DFT results

crystal & system & method & remark & host-band free-carrier count per dopant & calculated band gap of the pristine host [eV] & energy separation of filled and empty bands in the doped crystal at the calculated k-points [eV] \\
\hline
crystalline Si$_{3}$Ge (P-4m2) with 7.5×10²⁰ cm⁻³ of Pb impurities at 6.25% Ge-site occupancy & ordered alloy, periodic array of neutral dopants, at the undoped r2SCAN lattice, no spin-orbit coupling & HSE06 on r2SCAN geometries & not checked against measurements & 0.00 & 0.908 & 0.807 \\